DFT results

bare Ge(100), with buckled dimers (p(2×2)), surface Ge atom (bonded to 3 Ge, and to Cl of the adsorbate; 0.6 Å below the adsorbate-free surface's top heavy atom; one of 3 alike) beside reacted GeCl4 (split into Cl2Ge (on Ge) and 2 × Cl (on Ge)), coverage 0.78 per nm²
functional: r²SCAN ΔSCF on r²SCAN+rVV10 geometries
remark: its lab check passed, but had no case like this; a 3p hole stands in for the 3d one; other products may be lower
binding energy E_b of the germanium 3d5/2 level with respect to the vacuum level of the surface without adsorbates (calibrated to one measured line): 34.29 eV
ΔBE(Ge 3d5/2) vs. the substrate peak: 0.49 eV
initial-state part of BE(Ge 3d5/2) − BE(substrate Ge 3d5/2): 0.50 eV
relaxation contribution to the Ge 3d5/2 chemical shift with respect to the substrate peak: -0.01 eV